Task: estimate the transition-state theory on r2SCAN+rVV10 (no better than guessing on published processes) result for the initial uptake of methoxo(methyl)bis(methylcyclopentadienyl)hafnium after the inhibitor butanethiol (100 Pa; a full layer wherever it stays) on bare Cu(111) surface relative to amorphous HfO2 with 6.7 OH nm⁻² (P_prec = 10 Pa) (remark: this method missed its lab check on sticking probabilities; first steps on ideal surfaces, not a film's selectivity; one patch of a glass that a learned potential made; the limits are for a further step that takes 1 s or no time; this approach missed its lab check on selectivity; uptake on Cu(111) is rough; uptake on HfO2 is rough).
Answer: lower bound on log10 of the ratio of uptake rates, Cu(111) to HfO2, at 150 °C -30.8, lower bound on log10 of the ratio of uptake rates, Cu(111) to HfO2, at 250 °C -26.9, upper limit of the common logarithm of the uptake rate on Cu(111) divided by that on HfO2, 150 °C -13.6 and upper limit of the common logarithm of the uptake rate on Cu(111) divided by that on HfO2, 250 °C -10.8